First-principles data

r²SCAN+D3(BJ) predicts that monoclinic Bi₂Sb₂SeTe₅ (space group C2/m) has a unit-cell edge length a of 7.435 Å, a b of 4.290 Å and a c-axis lattice parameter of 20.76 Å. HSEsol predicts that the monoclinic scandium(III) telluride (010) surface (space group C2/m) (12.2 Å slab) has a calculated Eg^dir of 1.308 eV. r²SCAN+rVV10 gives a substitutional Fe impurity at the In site (Fe_In) (site 5 of 6) in monoclinic ordered InP₀.₆₂₅As₀.₃₇₅ (space group Cm) (site fraction 1/16) a net magnetic moment of the simulation cell (spin only) of 5 μB and a largest single-site spin moment (m_max) of 3.587 μB. LDA predicts that zinc-blende scandium mononitride has a longitudinal sound velocity vl (polycrystalline) of 7.891 km s⁻¹, a transverse wave speed cT in a polycrystalline solid of 3.600 km s⁻¹ and an elastic Debye temperature θD of 503.1 K. In experiments on ScN (Fm-3m), the Debye temperature is 721 K. r2SCAN gives triclinic Cu₄Ga₃AlSe₈ (space group P1) a unit-cell edge length a of 5.605 Å, a b of 6.813 Å and a c-axis lattice parameter of 10.45 Å. PBEsol gives a substitutional Zn impurity at the Sn site (Zn_Sn) in orthorhombic Zr₅SnGe₂ (space group Fmmm) (site fraction 1/4) a ΔE_sub of 1.67 eV. HSE06 predicts that the rhombohedral InGa₄As₃Sb₂ (112̄0) surface (space group R3m) (4.2 Å slab) has an ionization energy of 5.45 eV. WC gives a substitutional In impurity at the Ti site (In_Ti) in n = 2 Ruddlesden–Popper Sr₃Ti₂O₇ (site fraction 1/8) (remark: doubtful: the moment doesn't fit the electron count, so bands are partly filled on this k-mesh) a net magnetic moment of the simulation cell (spin only) of 0.779 μB and a largest single-site spin moment (m_max) of 0.084 μB. MACE-MPA-0 (machine-learned potential) gives monoclinic SrP₃ (space group C2/m) an E_f of -0.66 eV atom⁻¹. LDA gives a neutral W vacancy (V_W) (next to 1 S and 5 Se) in monoclinic TaW₃S₃Se₅ (space group Pm) (24-atom simulation cell, with respect to the elemental phases) (remark: doubtful: it includes the strain energy of another functional's geometry) an E_form of 4.59 eV. SevenNet-l3i5 (machine-learned potential) predicts that a neutral Fe-on-Ga antisite defect (Fe_Ga) in rhombohedral MnRuFeGa (space group R3m) (32-atom simulation cell, with respect to the elemental phases) has an E_form of 0.89 eV. HSE03 predicts that a substitutional O impurity at the N site (O_N) (site 3 of 4) in monoclinic Hf₆ZrN₇ (space group C2/m) (site fraction 1/21) has an electronic DOS in a window of about ±0.4 eV centered on the Fermi energy of 0.277 states/eV per atom. HISS+SOC predicts that Ba2Ga3Ge (space group P6/mmm) has a calculated band gap of 0.00 eV. r2SCAN gives a neutral Mg-on-Sc antisite defect (Mg_Sc) in rhombohedral Mg₂Sc₃MnS₈ (space group R3̄m) (periodic cell with 28 atoms) an electronic DOS in a window of about ±0.4 eV centered on the Fermi energy of 0.125 states/eV per atom, a spin polarization around the Fermi energy of 94.76 %, a net magnetic moment of the simulation cell (spin only) of 7 μB and a largest single-site spin moment (m_max) of 3.648 μB. HSE06 gives monoclinic Ga₆Al₂As₇Sb (space group Cm) a unit-cell edge length a of 13.33 Å, a b of 8.092 Å, a c-axis lattice parameter of 7.002 Å, a ρ_calc of 4.919 g/cm3, a mean NN distance of 2.466 Å and a lattice parameter β (conventional cell) of 90.01 °. HSE06 predicts that the tetragonal RbKCaH₄ (100) surface (space group I4mm) (8.8 Å slab) has an electron affinity of 0.68 eV.